First-principles data

- AgCd2CCl (Pm), neutral Cd vacancy, 30-atom cell: PBE mean outward shift of the defect site's first shell of neighbours 0.307 Å, largest shift of a host atom 0.758 Å
- monoclinic GaAl3O6 (Cm, no. 8), neutral V_O center (site 5 of 6), 30-atom supercell: PBE mean outward shift of the defect site's first shell of neighbours -0.033 Å, largest shift of a host atom 0.401 Å
- orthorhombic NbMoC2 (Pmm2, no. 25), neutral V_Mo center, 32-atom supercell: r²SCAN mean outward shift of the defect site's first shell of neighbours 0.183 Å, largest shift of a host atom 0.213 Å
- trigonal HfFeGe (P31m, no. 157), neutral V_Ge center (next to 3 Fe and 6 Hf), 27-atom supercell: PBEsol (remark: doubtful) mean outward shift of the defect site's first shell of neighbours -0.129 Å, largest shift of a host atom 0.322 Å